Computed values

Within transition-state theory on HSE06-D3(BJ)//r2SCAN+rVV10, the reaction Ru(tmm)(CO)3 → Ru(tmm)(CO)2* + CO (Ru(tmm)(CO)3 = tricarbonyl(trimethylenemethane)ruthenium) at a full inhibitor layer of ethanol (bound by EtOH + OH* → C2H5O* + H2O; 4.7 per nm²) on OH-terminated amorphous Ta2O5 (4.7 OH nm⁻²) (1.27 nm² cell, gas at 10 Pa) (remark: not checked against measurements; a surface atom is drawn up, over an unknown barrier; from a constrained structure, not a true saddle; one patch of a glass that a learned potential made; the final products' energy is unknown; the slab has a lower form; with estimated vibrations) is found to have a log10 of the site-normalized net reaction rate in s⁻¹ at 150 °C, with competing channels neglected of -39.9, a log10 of the site-normalized net reaction rate in s⁻¹ at 250 °C, with competing channels neglected of -32.5 and a log10 of the site-normalized net reaction rate in s⁻¹ at 350 °C, with competing channels neglected of -27.4.